Computed values

1. Ba5 O1 Sb2 Se1 in P4/mmm: HSE06 + spin-orbit coupling Seebeck coefficient S (undoped, DOS scattering, 600 K) -193 μV K⁻¹, Seebeck coefficient S (undoped, DOS scattering, 900 K) -128 μV K⁻¹
2. Bi3ScS6 in P21/m, electrons: HSE06 + spin-orbit coupling Seebeck coefficient (1e+21 cm⁻³ doping, 300 K) -12 μV K⁻¹
3. Br8 Hg1 Pb2 Sn1 in P2/m: r2SCAN+rVV10 EFG tensor eigenvalue Vzz for Hg 4.12 ×10²¹ V/m², asymmetry parameter of the electric field gradient at Hg 0.89, Hg quadrupolar coupling magnitude 38.5 MHz, highest zero-field quadrupole resonance frequency of the Hg nuclei 21.7 MHz
4. C14H14N2S3 in P-1: r2SCAN+rVV10 shifted to the HSE06 gap Abbe number 7.0
5. Cr1 F6 Mo1 in R-3: r2SCAN + spin-orbit coupling magnetic anisotropy energy density -0.27 MJ/m³, anisotropy energy E_ani -0.087 meV per magnetic atom
6. Co1 Mg1 O4 Pd1 in Imma: r2SCAN+U per-axis rms displacement of Mg atoms from equilibrium at 0 K 0.050 angstrom, per-axis rms displacement of Co atoms from equilibrium at 0 K 0.040 angstrom, per-axis rms displacement of Pd atoms from equilibrium at 0 K 0.029 angstrom, per-axis rms displacement of O atoms from equilibrium at 0 K 0.053 angstrom
7. O12 W1 Y6 in R-3, native W interstitial: r2SCAN with HSE06 band edges (remark: further charges may be stable) (+6/+4) charge transition level above the VBM 1.97 eV, (+6/+4) charge transition level below the CBM 2.56 eV, (+4/+3) charge transition level above the VBM 2.97 eV, (+4/+3) charge transition level below the CBM 1.57 eV, (+3/+2) charge transition level above the VBM 3.20 eV, (+3/+2) charge transition level below the CBM 1.33 eV
8. Ag2 C1 La4 in C2/m: DFT-r2SCAN plasma energy 1.93 eV, root-mean-square Fermi velocity 2.43 ×10⁵ m/s, ρ0 × λ 34.3 ×10⁻¹⁶ Ω m², ωp,min 1.76 eV, largest intraband plasma frequency 2.10 eV, best-axis ρλ 29.3 ×10⁻¹⁶ Ω m²
9. Sb(0001) deposited on LiGaO2(100) (β-NaFeO2 structure): r2SCAN+rVV10 (remark: this method failed a lab check: a work of adhesion's change between two substrates) reversible work per unit area to separate the interface into two free surfaces 0.28 J m-2, work of adhesion (capped at twice the metal surface energy) 0.28 J m-2, Young–Dupré contact angle 93 deg
10. Cd2 Fe1 Ge1 O4 in P1: r2SCAN+U per-axis rms displacement of Cd atoms from equilibrium at 0 K 0.044 angstrom, per-axis rms displacement of Fe atoms from equilibrium at 0 K 0.047 angstrom, per-axis rms displacement of Ge atoms from equilibrium at 0 K 0.037 angstrom, per-axis rms displacement of O atoms from equilibrium at 0 K 0.062 angstrom
11. Rh3 V2 Zn1 in P4/mmm: DFT-r2SCAN Curie–Weiss temperature 198 K
12. Co5 Ga7 Zr1 in Imm2: r2SCAN + spin-orbit coupling magnetic anisotropy energy density 0.34 MJ/m³, anisotropy energy E_ani 0.075 meV per magnetic atom, μ₀H_K 2.0 T, magnetic hardness parameter κ 1.52, upper bound on (BH)_max 37 kJ/m³
13. Sr2CaPN in P4/mmm, holes: HSE06 + spin-orbit coupling Seebeck coefficient (1e+18 cm⁻³ doping, 900 K) 612 μV K⁻¹, Seebeck coefficient (1e+19 cm⁻³ doping, 900 K) 421 μV K⁻¹, Seebeck coefficient (1e+20 cm⁻³ doping, 900 K) 235 μV K⁻¹, Seebeck coefficient (1e+21 cm⁻³ doping, 900 K) 97 μV K⁻¹
14. Au1 La1 Sb2 in P4/nmm: HSEsol K0 78 GPa
15. Cu3 Ir1 Ni4 in P2/c: r2SCAN + spin-orbit coupling magnetic anisotropy energy density 2.64 MJ/m³, anisotropy energy E_ani 0.30 meV per magnetic atom, μ₀H_K 17 T, magnetic hardness parameter κ 4.71, upper bound on (BH)_max 30 kJ/m³
16. Cu3 F6 Ni1 in P-1: DFT-HSE06 largest sphere-integrated Ni moment magnitude 1.79 μB, largest sphere-integrated Cu moment magnitude 0.44 μB
17. Ni2 Pt1 Rh1 in I-4m2: DFT-r2SCAN EFG tensor eigenvalue Vzz for Pt -4.45 ×10²¹ V/m², asymmetry parameter of the electric field gradient at Pt 0.00
18. NbIr4Zn3 in P4/mmm: DFT-r2SCAN EFG tensor eigenvalue Vzz for Ir -3.75 ×10²¹ V/m², asymmetry parameter of the electric field gradient at Ir 0.29
19. Au2 Pt1 Y8 in C2/m: DFT-r2SCAN density of states at the Fermi level with spin-orbit coupling 0.63 per eV per atom
20. Co2CrAl in P4/mmm: DFT-r2SCAN spin wave stiffness D 279 meV Å², exchange stiffness parameter 7.8 pJ/m
21. Rb2U3IrO12 in R-3m, 193Ir Mössbauer spectrum: DFT-r2SCAN ΔEQ(Ir) -3.94 mm/s, EFG tensor eigenvalue Vzz for Ir -25.6 ×10²¹ V/m², asymmetry parameter of the electric field gradient at Ir 0.04
22. Ba2AlNbO6 in Fm-3m: r2SCAN with HSE06 band edges (remark: only lower bounds) p-type doping limit above the VBM 1.74 eV, n-type doping limit (E_CBM − EF) 0.30 eV
23. Li6 O6 Os1 in R-3, 189Os Mössbauer spectrum: DFT-r2SCAN nuclear quadrupole coupling constant of osmium -13.43 mm/s, EFG tensor eigenvalue Vzz for Os -18.9 ×10²¹ V/m², asymmetry parameter of the electric field gradient at Os 0.12
24. Au2 Cs2 Pa1 Te4 in C2/m: r2SCAN+rVV10 shifted to the HSE06 gap double refraction for 589 nm light 0.971